Computed values

full-Heusler LiPd2Ge, r²SCAN geometry by PBEsol + Boltzmann transport with a constant mean free path (remark: not checked against measurements; the lattice has imaginary phonons at 295 K in one or more functionals) => transverse orbital magnetoresistance Δρ/ρ (averaged over three axes, with field times mean free path at 100 T nm) 0.52 %, transverse orbital magnetoresistance Δρ/ρ (averaged over three axes, with field times mean free path at 1000 T nm) 19 %, longitudinal orbital magnetoresistance Δρ/ρ (averaged over three axes, with field times mean free path at 100 T nm) 0.099 %, longitudinal orbital magnetoresistance Δρ/ρ (averaged over three axes, with field times mean free path at 1000 T nm) 3.6 %
Ni at the Σ5 (210)[001] symmetric tilt grain boundary in fcc Rh, substituted for Rh, areal solute concentration 3.1 atoms/nm² by LDA + Landauer transport (remark: the same calculation in r2SCAN missed its lab check on pure metals' clean boundaries; what a magnetic solute adds depends strongly on the functional; the functionals differ on the solute's moment; may not be converged; its magnetic state is unsure) => specific resistance added to the clean boundary's 0.099 fΩ m², specific resistance 0.415 fΩ m², mean electron reflection probability 49.3 %, Landauer conductance per area 1.189 ×10¹⁵ S/m²
(Ta, N)-codoped HfO2 in the antipolar Pbca structure (12.5% cation and 6.25% anion substitution, respectively), 0 GPa, Hf28Ta4O60N4 quasirandom supercell, single configuration by DFT (PBEsol) (remark: not checked against measurements) => shortest edge of the pseudocubic cell 4.974 Å, middle edge of the pseudocubic cell 5.040 Å, longest edge of the pseudocubic cell 5.204 Å
HfCp(NMe2)3 adsorbed on bare monoclinic HfO2(-111), non-dissociative adsorption, θ = 0.76 nm⁻² by rev-vdW-DF2//r2SCAN+rVV10 (remark: not checked against measurements) => adsorption energy (negative if bound) -2.34 eV
zb-ZnO:Sr with Sr on 4.17% of cation sites, 0 GPa, Zn46Sr2O48 quasirandom supercell, single configuration by DFT (PBEsol) (remark: not checked against measurements) => lattice constant a 4.582 Å
bare RuAl(110), Cl atom (bonded to Ru of the surface) of intact adsorbed SOCl2, coverage 1.00 per nm² by r2SCAN on r2SCAN+rVV10 geometries (remark: partly dissociated, with a bond stretched by over 18%; at best metastable, as a reacted form is lower) => Bader charge of Cl (ground state) -0.46 e, Bader charge of Cl (with the core hole, counting its charge) 0.00 e, adsorbate's gain of Bader electrons with the core hole (which overstates the charge transfer) 0.61
trisilylamine adsorbed on W(110), with half a layer of O in threefold hollows (2×1), coverage 0.88 per nm², reacted: split into Si3NH7 (on O and W) and 2 × H (on W), 2 Si-H bonds opened by r2SCAN+rVV10 (remark: not checked against measurements; other products may be lower) => reactive adsorption energy from the gas (negative if exothermic) -2.89 eV
gas-phase dissociative ionization e⁻ + AlEt3 → AlEt2 + C2H5⁺ + 2 e⁻ by B2GP-PLYP-D3(BJ)//ωB97X-D3(BJ) (remark: not checked against measurements) => thermochemical threshold energy at 0 K 11.28 eV
copper (space group Fm-3m, #225), substitutional Si-S pair (both on Cu sites), 4.46 Å pair in a 108-site cell, parent sites 4.37 Å apart, 2 host atoms common to both first shells by DFT (r2SCAN) => change in the relaxation volume on pairing -0.1 Å³, largest displacement of a host atom 0.05 Å, Bader charge of Si 0.12 e, shortest Si-Cu distance 2.50 Å, displacement of Si off the lattice site 0.02 Å, Bader charge of S -0.75 e
tantalum hemicarbide (space group P-3m1, #164), H at a vacancy trap on the C sublattice, hydrogen with 6 Ta in its first coordination shell by RPBE on rescaled r2SCAN geometries (remark: not checked against measurements) => binding energy of interstitial H to the vacancy (positive if they attract, without zero-point energy) 0.32 eV, binding energy of interstitial H to the vacancy (positive if they attract, with zero-point energy from r2SCAN) 0.45 eV
SiH3(NMe2) adsorbed on Ir(111), with a quarter layer of O in fcc hollows (2×2), non-dissociative adsorption, θ = 0.98 nm⁻² by r2SCAN+rVV10 (remark: not checked against measurements; at best metastable, as a reacted form is lower in r2SCAN+rVV10) => adsorption energy (negative if bound) -1.43 eV
O-site vacancy in a low-density amorphous InGaZnO4 model (4.75 g/cm³) by DD-PBE0 (remark: a learned potential made the glass; may be too deep; leaves out levels buried in the valence band) => standard deviation over sites of the filled Kohn-Sham defect level (charge 0) 0.47 eV
molybdenum (space group Im-3m, #229), freestanding 3 nm (111) film, conduction along [1-21] at 300 K, 33 atomic planes thick by DFT (r2SCAN) (remark: not checked against measurements) => ballistic conductance per width 19.0 G₀/nm, ballistic conductance per cross-sectional area 0.491 ×10¹⁵ S/m², ratio to the bulk's ballistic conductance per area 0.412, ratio to the bulk's conductivity (at the same constant relaxation time) 0.198
gaseous Mg(NEtMe)(OH), name: (ethylmethylamido)(hydroxo)magnesium by PBE0-D3(BJ)//ωB97X-D3(BJ) (remark: not checked against measurements) => vertical ionization energy 7.32 eV, adiabatic ionization energy 7.09 eV, adiabatic electron affinity 0.45 eV, anion vertical detachment energy 1.07 eV
Lu-doped wurtzite GaN with Lu on 16.7% of cation sites, no applied stress, one quasirandom Ga40Lu8N48 supercell, lowest-energy route found for polarity inversion of 48 f.u., path unconstrained by HSE06 on r2SCAN+rVV10 geometries => theoretical band gap (at the transition state) 2.97 eV
a parallel bilayer of MoS2 sliding from AbA BcB to AbA CaC stacking, under a vertical pressure of 2 GPa, sites lettered from the bottom, anions in capitals by r2SCAN+rVV10 (remark: not checked against measurements) => lattice constant (fixed at the lone layer's) 3.171 Å, change in the electrostatic potential step (vacuum above minus below) 165.1 mV, switchable 2D polarization (half the magnitude of the change in the vertical dipole per area) 0.731 pC/m, sliding barrier 25.49 meV per unit cell, sliding barrier per area 2.926 meV/Å², peak interlayer shear stress 802 MPa
dissociative ionization of gaseous RuI3 into RuI2 + I⁺ + 2 e⁻ by electron impact by ωB97M-V//ωB97X-D3(BJ) (remark: not checked against measurements; includes a large, rough spin-orbit shift) => thermochemical threshold energy at 0 K 11.68 eV
sinoite (disilicon dinitride oxide), P-on-Si substitution next to H at an interstitial site, charge -1, spin 1/2, about C1 symmetry, nucleus: Si with 1 O at 1.62 Å and 3 N at 1.72 to 1.73 Å, 2.74 Å from the atom with the most spin by hybrid DFT (HSE06) (remark: this charge is never the stable one; the isotropic part lacks core polarization) => isotropic ²⁹Si hyperfine coupling a -9.47 MHz, axial ²⁹Si hyperfine coupling b (A∥ = a + 2b) -0.89 MHz
otherwise H-passivated 4H-SiC(000-1) surface with bilayer-high steps, reaction Br* + H* → HBr(g) (recombinative desorption) at an atom of a step's edge and a top atom bonded to it (Si-Br and C-H), surface cell area 2.62 nm² by r2SCAN+rVV10 (remark: the saddle may be that of another motion) => zero-point correction to the activation barrier -0.15 eV
AlN(0001) with every outermost Al atom capped, 75% by NH2 and 25% by NH3, reaction N-H* + Ru(acac)2(CO)2 → N-Ru(acac)(CO)2* + Hacac (Ru(acac)2(CO)2 = bis(acetylacetonato)dicarbonylruthenium), 1.00 nm² periodic slab, gas held at 10 Pa by transition-state theory on optB88-vdW//r2SCAN+rVV10 (remark: r2SCAN+rVV10 missed its lab check on sticking probabilities; a higher saddle may lie on the way; crowded by its periodic images; no saddle was found; the polar slab has an unscreened field) => log10 of the net rate per site in s⁻¹, ignoring competing reactions (150 °C) -7.7, log10 of the net rate per site in s⁻¹, ignoring competing reactions (250 °C) -5.8, log10 of the net rate per site in s⁻¹, ignoring competing reactions (350 °C) -4.7, log10 of the net rate per site in s⁻¹, ignoring competing reactions (450 °C) -4.1
aqueous cleavage of the Si-O bond of Si(OH)-O at a corner of the prism Si6O9, on the edge between its two triangles, whose other corners bear H (a cluster model of SiO2) by H3PO4, associative pathway, 3 additional explicit waters, etchant concentration 1 mol/L by ωB97M-V/C-PCM//B3LYP-D4 (remark: this method missed its lab check) => Gibbs energy barrier at 25 °C (largest rise from the reactants or any minimum reached first) 86.0 kJ/mol, log10 of the Eyring rate per bond in s⁻¹ (25 °C, 1 mol/L of etchant) -2.3
tantalum (space group Im-3m, #229), unsupported Ø 0.49 nm nanowire with [111] axial orientation, made, 3-atom repeat unit by RPBE on rescaled r2SCAN geometries (remark: functionals differ widely on its moments) => largest atomic magnetic moment 0.13 μB, lowest atomic magnetic moment (negative if opposed to the largest) 0.04 μB, net sum of the atomic magnetic moments (per 3-atom cell) 0.21 μB
distorted, bare (100) slab of cubic TaN, N atom (in C6H15NSi; bonded to 2 C and Si, and to Ta of the surface) of reacted SiH3(NiPr2) (split into C6H16NSi (on N and Ta) and H (on Ta)), coverage = 0.65/nm2 by r2SCAN on r2SCAN+rVV10 geometries (remark: the thin slab distorts; the surface is metastable, as it has a lower form; other products may be lower) => Bader charge of N (ground state) -1.38 e, Bader charge of N (with the core hole, counting its charge) -1.25 e, adsorbate's gain of Bader electrons with the core hole (which overstates the charge transfer) 0.52
individual C atom on an uncovered GaN(10-10) substrate by r2SCAN+rVV10 (remark: not checked against measurements; the adatom is metastable, as it's lower once it enters or rearranges the surface) => adsorption energy from the free atom (negative if bound) -4.842 eV
polar orthorhombic (Pca21) ZrO2 with Ba on 6.25% of the cation sites and W on 6.25% of the cation sites, stress-free, one quasi-random Zr28Ba2W2O64 cell, single domain, axis 1 the long one and 3 along the polarization as counted from fluorite by DFT (r2SCAN) (remark: not checked against measurements; the polar phase is strongly distorted; functionals disagree widely) => piezoelectric constant d33,f of a clamped film (along c) -18.64 pm/V
hydrogenated amorphous silicon carbonitride (SiCN:H) with 39% H (modelled as Si36N22C28H54), one N2 molecule, at one cell's lowest site, centred 2.75 Å from the nearest atom of the undisturbed glass, closest contact N to H 2.65 Å by r2SCAN+rVV10 (remark: not checked against measurements; the glass is a bond-switching model) => solution energy (from the free gas, negative if bound) -0.26 eV, zero-point correction to the solution energy 0.03 eV
LuRh3B2 (space group P6/mmm), r2SCAN structure by HSE06 + Boltzmann transport with a constant mean free path (remark: the same calculation in r2SCAN missed its lab check; may not be converged; so anisotropic that a polycrystal's value can lie far from the mean) => apparent carrier density from the size of the mean Hall coefficient at 295 K 1.31 ×10²² cm⁻³, Hall mobility at 295 K per nm of mean free path 3.80 cm²/(V s)
adsorbate-free Co(0001) surface, ordered monolayer of the phosphonic acid C2H7O3P (R-PO(OH)2 → RPO3H* + ½ H2, R = ethyl), 4.76 molecules/nm², 1 per cell by BEEF-vdW on rev-vdW-DF2 geometries (remark: this kind of calculation missed its lab check; such changes were mostly too negative) => change in work function on coating -1.50 eV
amorphous multicomponent oxide with In, Ga and Zn cations in a mole ratio of 2:1:2, O atom (neighbours Ga at 1.87 Å (which has 4 O), Ga at 1.88 Å (4 O), Zn at 2.16 Å (5 O); 1.51 Å from the defect) at an O vacancy (charge +2; the missing O was bonded to 2 In, 1 Ga and 1 Zn; nearest metals Zn at 1.9 Å, Ga at 2.0 Å, In at 2.4 Å, In at 2.6 Å and Ga at 3.3 Å) by r2SCAN with a full core hole (remark: such values missed their lab check; a learned potential made the glass) => shift of the onset of the O K-edge absorption (relative to the same atom without the defect) -0.46 eV, shift of the centroid of the O K-edge absorption (relative to the same atom without the defect) -0.65 eV
hydroxylated α-Al2O3(0001), with 15.3 bridging OH per nm², O atom (bonded to C and Hf; accepting an H bond from O; one of 4 alike) of intact adsorbed Hf(OEt)4, coverage 0.73 per nm² by HSE06 ΔSCF on r2SCAN+rVV10 geometries (remark: not checked against measurements) => core-level O 1s binding-energy shift (relative to O bonded to C and Hf in gaseous Hf(OEt)4) -0.79 eV
gaseous ZrCp(NH2)2, name: diamido(cyclopentadienyl)zirconium by binary-encounter-Bethe (BEB) theory on Hartree-Fock orbitals with an ωB97M-V threshold (remark: not checked against measurements; Hartree-Fock's electronic state may differ from DFT's) => total electron-impact ionization cross section at 8 eV 0.618 Å², total electron-impact ionization cross section at 10 eV 1.34 Å², total electron-impact ionization cross section at 12 eV 2.81 Å², total electron-impact ionization cross section at 15 eV 4.98 Å², total electron-impact ionization cross section at 20 eV 9.24 Å², total electron-impact ionization cross section at 30 eV 15.3 Å²
P21/c HfO2 with 12.5% of the cations replaced by Al and 12.5% by Nb, 0 GPa, Hf24Al4Nb4O64 quasirandom supercell, single configuration by r2SCAN+rVV10 => effective coordination number of Al 5.2, mean bond length of Al 1.926 Å, effective coordination number of Hf 6.5, mean bond length of Hf 2.113 Å, effective coordination number of Nb 6.3, mean bond length of Nb 2.025 Å